Calculated properties

We ran r2SCAN on an unrelaxed geometry taken from a crystal on gaseous Ir(C9H15O2)3 (C9H15O2 has SMILES CCCCC(C(C)=O)=C(C)[O-]) (of the crystal in space group P1̄, Z = 2 (primitive cell), hypothetical packing adopted from the Co analogue) and found that its energy of the S = 1 state relative to the S = 0 state is 204 kJ/mol.